isolated Sn adatom on Cu(110) by transition-state theory on PBEsol with r2SCAN+rVV10's prefactor (remark: the same calculation in r2SCAN+rVV10 missed its lab check on barriers; the prefactor is assumed, and may be tenfold off) -> rate per path of exchange with a surface atom (25 °C) 3.6e+06 s⁻¹, rate per path of exchange with a surface atom (100 °C) 5e+07 s⁻¹, rate per path of exchange with a surface atom (250 °C) 9.9e+08 s⁻¹, rate per path of exchange with a surface atom (400 °C) 5.2e+09 s⁻¹
single W adatom on Ta(110) with Cr in a quarter of its top layer by transition-state theory on r2SCAN+rVV10 with PBEsol's prefactor (remark: not checked against measurements; the added element's arrangement is assumed; the prefactor is assumed, and may be tenfold off) -> rate per path of exchange with a surface atom (25 °C) 5.9e-07 s⁻¹, rate per path of exchange with a surface atom (100 °C) 0.0032 s⁻¹, rate per path of exchange with a surface atom (250 °C) 56 s⁻¹, rate per path of exchange with a surface atom (400 °C) 13000 s⁻¹
isolated W adatom on Ag(110) by transition-state theory on PBEsol with r2SCAN+rVV10's prefactor (remark: the same calculation in r2SCAN+rVV10 missed its lab check on barriers; the adatom is metastable, as it's lower once it enters or rearranges the surface; the prefactor is assumed, and may be tenfold off; only a scale, as the barrier is under 3 kT) -> rate per path of exchange with a surface atom (100 °C) 1.2e+11 s⁻¹, rate per path of exchange with a surface atom (250 °C) 2.9e+11 s⁻¹, rate per path of exchange with a surface atom (400 °C) 4.6e+11 s⁻¹
a single Os adatom on Pd(100) by transition-state theory on PBEsol (remark: the same calculation in r2SCAN+rVV10 missed its lab check on barriers; the adatom is metastable, as it's lower once it enters or rearranges the surface; the prefactor is assumed, and may be tenfold off; only a scale, as the barrier is under 3 kT) -> rate per path of exchange with a surface atom (400 °C) 2.2e+11 s⁻¹
isolated Sn adatom on Au(111) by transition-state theory on RPBE with r2SCAN+rVV10's prefactor (remark: the same calculation in r2SCAN+rVV10 missed its lab check on barriers; the prefactor is assumed, and may be tenfold off) -> rate per path of exchange with a surface atom (25 °C) 740000 s⁻¹, rate per path of exchange with a surface atom (100 °C) 1.4e+07 s⁻¹, rate per path of exchange with a surface atom (250 °C) 4.1e+08 s⁻¹, rate per path of exchange with a surface atom (400 °C) 2.6e+09 s⁻¹